Computed values

amorphous Si3N4 with 4.3 NH2 and 4.3 NH per nm², reaction N-H* + MoO2Cl2 → N-MoO2Cl* + HCl at a full inhibitor layer of dichlorodimethylsilane (bound by SiMe2Cl2 + H* → SiC2H6Cl* + HCl; 2.6 per nm²), 1.16 nm² cell, gas at 10 Pa
functional: transition-state theory on HSE06-D3(BJ)//r²SCAN+rVV10
remark: not checked against measurements; its edge-sharing tetrahedra may be unusually reactive; one patch of a glass that a learned potential made; the slab has a lower form; with estimated vibrations
lg(r_net / s⁻¹) per site, competing pathways excluded, T = 250 °C: -4.6
lg(r_net / s⁻¹) per site, competing pathways excluded, T = 400 °C: -4.0
lg(r_net / s⁻¹) per site, competing pathways excluded, T = 550 °C: -3.5

a-SiO2 (4.1 OH/nm²), reaction [C2H3O2]* + Ru(C6H6)(chd) → [C2H3O2]Ru(C6H6)* + chd (Ru(C6H6)(chd) = (benzene)(1,3-cyclohexadiene)ruthenium) at a full inhibitor layer of acetic acid (bound by AcOH + OH* → C2H3O2* + H2O; 3.4 per nm²), 1.45 nm² cell, gas at 10 Pa
functional: transition-state theory on optB88-vdW//r²SCAN+rVV10
remark: not checked against measurements; from a constrained structure, not a true saddle; one patch of a glass that a learned potential made; the products lie above the transition state; the slab has a lower form; with estimated vibrations
lg(r_net / s⁻¹) per site, competing pathways excluded, T = 150 °C: -25.0
lg(r_net / s⁻¹) per site, competing pathways excluded, T = 250 °C: -20.6
lg(r_net / s⁻¹) per site, competing pathways excluded, T = 350 °C: -17.5

pristine Ru(0001), reaction MoCl5 → MoCl4* + Cl* at a full inhibitor layer of pyridine (bound by pyridine → pyridine*; 2.5 per nm²), 1.57 nm² cell, gas at 10 Pa
functional: transition-state theory on rev-vdW-DF2//r²SCAN+rVV10
remark: not checked against measurements; includes a rearrangement of the surface; the inhibitors move aside, over an unknown barrier; with estimated vibrations
lg(r_net / s⁻¹) per site, competing pathways excluded, T = 250 °C: 4.1
lg(r_net / s⁻¹) per site, competing pathways excluded, T = 400 °C: 4.1
lg(r_net / s⁻¹) per site, competing pathways excluded, T = 550 °C: 4.0

a-Al2O3 (7.2 OH/nm²), reaction MoCl5 → MoCl4* + Cl* at a full inhibitor layer of 1,3-diisopropylimidazol-2-ylidene (bound by IiPr → IiPr*; 0.9 per nm²), 1.11 nm² cell, gas at 10 Pa
functional: transition-state theory on optB88-vdW//r²SCAN+rVV10
remark: not checked against measurements; a product has no bond to the surface, and might desorb; a surface atom is drawn up, over an unknown barrier; from a constrained structure, not a true saddle; one patch of a glass that a learned potential made; the product can fall back, so it assumes a further step that takes 1 s; the slab has a lower form; with estimated vibrations
lg(r_net / s⁻¹) per site, competing pathways excluded, T = 250 °C: 1.0
lg(r_net / s⁻¹) per site, competing pathways excluded, T = 400 °C: 1.5
lg(r_net / s⁻¹) per site, competing pathways excluded, T = 550 °C: -0.8

pristine W(110), reaction [C2H3O2]* + HfCp2Cl2 → Cl* + [C2H3O2]Hf(C5H5)2Cl* (HfCp2Cl2 = dichlorobis(cyclopentadienyl)hafnium) at a full inhibitor layer of acetic acid (bound by AcOH → C2H3O2* + ½ H2; 7.4 per nm²), less one molecule per cell,, 1.48 nm² cell, gas at 10 Pa
functional: transition-state theory on optB88-vdW//r²SCAN+rVV10
remark: not checked against measurements; a structure isn't fully relaxed; an upper limit; from a constrained structure, not a true saddle; the final products' energy is unknown; the true top may be higher; with estimated vibrations
lg(r_net / s⁻¹) per site, competing pathways excluded, T = 150 °C: -19.6
lg(r_net / s⁻¹) per site, competing pathways excluded, T = 250 °C: -16.2
lg(r_net / s⁻¹) per site, competing pathways excluded, T = 350 °C: -13.9

a-HfO2 (6.7 OH/nm²), reaction O-H* + GaMe3 → O-GaMe2* + CH4 (GaMe3 = trimethylgallium), 1.19 nm² cell, gas at 10 Pa
functional: transition-state theory on optB88-vdW//r²SCAN+rVV10
remark: r2SCAN+rVV10 missed its lab check on sticking probabilities; one patch of a glass that a learned potential made
lg(r_net / s⁻¹) per site, competing pathways excluded, T = 150 °C: 4.2
lg(r_net / s⁻¹) per site, competing pathways excluded, T = 250 °C: 3.3
lg(r_net / s⁻¹) per site, competing pathways excluded, T = 350 °C: 2.5
lg(r_net / s⁻¹) per site, competing pathways excluded, T = 450 °C: 1.9